When the band of the bend of OH bonded to two Hf (the 3rd highest in wavenumber of 6 such; one mode per cell) at the reacting site after the step O-H* + TaCl5 → O-TaCl4* + HCl on hydroxylated monoclinic HfO2(-111), with 2.3 terminal OH and 2.3 bridging OH per nm² (1.3 nm² cell) is calculated with r²SCAN+rVV10 (remark: such values missed their lab check in r2SCAN+rVV10; the product may have lower forms), the band position (harmonic approximation) is 933 1/cm and the harmonic wavenumber after deuteration (H → D) is 675 1/cm.
When the band of the bend of OH bonded to two Al (mixed with the symmetric N-C stretch of CH3 bonded to N; rock of CH3 bonded to N; the higher in wavenumber of 2 such; one mode per cell) at the reacting site before the step O-H* + O-SiMe2(NMe2)* → (O)2SiMe2* + HNMe2 (earlier: SiMe2(NMe2)2 binds at O-H and loses NMe2 as HNMe2) on hydroxylated α-Al2O3(0001), with 15.3 bridging OH per nm² (1.4 nm² cell) is calculated with DFT-PBEsol (remark: not checked against measurements), the infrared intensity I⊥ (per cell, field perpendicular to the surface plane) is 0.1 km/mol.
We ran r²SCAN+rVV10//rev-vdW-DF2 on the reaction HI* + O* → OH* + I* on Al/Cu-terminated θ-CuAl2(101) (remark: not checked against measurements) and found that its surface reaction energy ΔE, each adsorbate in its own cell is -1.28 eV.
We ran LAK on r²SCAN geometries on a Ga atom (bonded to 5 O; 2.56 Å from the defect) at interstitial H (charge -1; as a hydroxyl; nearest metals Ga at 2.3 Å, Ga at 2.5 Å, Ga at 2.6 Å, Zn at 2.7 Å and Ga at 2.9 Å) in amorphous gallium-zinc oxide (5:1 Ga:Zn) (remark: such values missed their lab check; a learned potential made the glass; metals trap two of the electrons) and found that its C_Q (e²qQ/h) of ⁷¹Ga is -13.4 MHz.
We ran r²SCAN on PBEsol geometries on randomly distributed substitutional Ta on Ir sites in Ir (Fm-3m) (5.8 defects per 100 lattice sites) and found that its approximate relative contribution of iridium to the PDOS at EF is 97 % and its approximate relative contribution of tantalum to the PDOS at EF is 3 %.
When the ligand transfer F* + Al(NMe2)3 → NMe2* + AlF(NMe2)2, which hands NMe2 to the added Al atom (originally bonded to 5 F) on α-AlF3(01-12) carrying one AlF3 adspecies (surface area of 1.92 nm² per cell) is calculated with ωB97M-V//r²SCAN+rVV10 (remark: not checked against measurements; the product has a lower form), the ΔE_rxn (separated reactants → separated products) is -0.05 eV.
We ran HSE06-D3(BJ)//r²SCAN+rVV10 on the reaction Pd(OCH3)* + Cl* + CH3OH(g) → Pd(OCH3)2* + HCl(g) at a top Pd atom (originally bonded to 4 Cl) on α-PdCl2, (110) surface (surface area of 1.55 nm² per cell) (remark: not checked against measurements) and found that its ΔE of ligand uptake is 0.90 eV.
We ran DFT-PBEsol on Ru substituting for Sc at the Σ3 (112)[1-10] symmetric tilt grain boundary in L12 Al3Sc (one solute atom per 1.64 nm²) (remark: not checked against measurements; the cut leaves faces that lie above the crystal's plain ones) and found that its Rice-Wang change in work of separation per solute atom, solute at its most stable site on either fracture surface (negative if embrittling) is -0.59 eV.
We ran B2GP-PLYP-D3(BJ)//ωB97X-D3(BJ) on gaseous W(CO)5(SMe2) (name: pentacarbonyl(dimethyl sulfide)tungsten) (remark: not checked against measurements) and found that its ionization energy without geometry relaxation is 7.74 eV, its first adiabatic ionization energy is 7.61 eV, its VEA is 0.16 eV, its EA_ad (anion is a loosely bound fragment complex) is 0.58 eV and its VDE (fragmented anion, loosely held together) is 2.44 eV.
When RuCp2 adsorbed on bare WC(0001), ending in W (intact molecule, surface coverage 1.14 nm^-2) is calculated with vdW-DF2 (remark: the same calculation in r2SCAN+rVV10 missed its lab check; partly dissociated, with a bond stretched by over 18%), the ΔE_ads (negative means binding) is -1.59 eV.
When an extra Ag atom in hydrogenated amorphous silicon carbide (SiC:H) with 42% H (EF = Eg/2 above the VBM) is calculated with DD-PBE0 on r²SCAN geometries (remark: not checked against measurements; the glass is a bond-switching model; no lower charge was tried), the stable charge state q is -1 e.
We ran r²SCAN+rVV10 on the reaction O-H* + SiH3(NiPr2) → O-SiH3* + HNiPr2 (first ligand exchange) on GaN(0001) with 0.75 ML OH and 0.25 ML H2O on the uppermost Ga atoms (ML per top Ga) (A = 1.05 nm² per surface cell) (remark: the polar slab has an unscreened field) and found that its ZPE contribution to the adsorption energy of the precursor state before reaction is 0.01 eV.